Calculated properties

r2SCAN+U run on Co(VO)2(PO4)2 (010) (P2_1/c), O termination above V, from the bulk band edges finished: valence band maximum below the vacuum level = 7.88 eV